We ran PET-OMat-S (machine-learned potential) on intermetallic Nb3Ru2Mo in Amm2, orthorhombic and found that its shear modulus (Hill average) is 76.68 GPa, its Young's modulus (Hill average) is 205.0 GPa, its Poisson's ratio (Hill average) is 0.337, its longitudinal speed of sound in a polycrystal is 5.655 km/s, its transverse speed of sound in a polycrystal is 2.804 km/s and its elastic Debye temperature is 369.0 K.
When D03 Mg3La is calculated with PET-OMAD-S (machine-learned potential), the shear modulus (Hill average) is 17.32 GPa, the Young's modulus (Hill average) is 44.51 GPa, the elastic constant C11 is 45.56 GPa, the elastic constant C12 is 29.05 GPa, the elastic constant C44 is 28.30 GPa and the Poisson's ratio (Hill average) is 0.285.